Simulation summary

CoS4Zr2 in Cm; HSE06; magnetic moment: 0.15 μB per atom
Co2Fe3Ge3Ni in Amm2; PBEsol; near-Fermi-level density of states (DOS, window half-width ≈ 0.4 eV): 0.923 states/eV per atom; DOS spin polarization near EF: -67.21 %; max. atomic spin moment ms: 2.385 μB
PtBiSe in P213, (001) surface, 12.9 Å film; PBEsol; electron work function: 4.44 eV
Hf2RhTi3 in R-3m; HSE12s; near-Fermi-level density of states (DOS, window half-width ≈ 0.4 eV): 1.077 states/eV per atom
AgCuS4Sb2 in Pmn2_1; PET-MAD-S 1.6 (machine-learned potential); bulk modulus B0: 38 GPa
GaIrTiZn (110) in F-43m, d_slab = 12.9 Å; HISS+SOC; computed electronic band gap: 0.00 eV
Au3Sr7 in P6_3mc, neutral Sr vacancy (site 2 of 3), 40-site supercell; r2SCAN+SOC; near-Fermi-level density of states (DOS, window half-width ≈ 0.4 eV): 0.762 states/eV per atom
antiperovskite AuORb3, neutral O vacancy, 40-site supercell; PBEsol (remark: doubtful); total spin magnetic moment of the cell: 0.157 μB; max. atomic spin moment ms: 0.004 μB
CrRhTi2 (110) in P4/mmm, d_slab = 10.6 Å; r²SCAN; electron work function: 4.35 eV
Mo3Ta4W2 in P-3m1; EAM (force field); volume per atom: 16.7 Å^3/atom
CuIr3 in P4/mmm; PBEsol; bulk modulus B0: 309 GPa
AuIn2Sn2Sb in R-3m, (11-20) surface, 8.1 Å film; r2SCAN+SOC (remark: doubtful: it includes the strain energy of another functional's geometry); γ_surf: 0.37 J m-2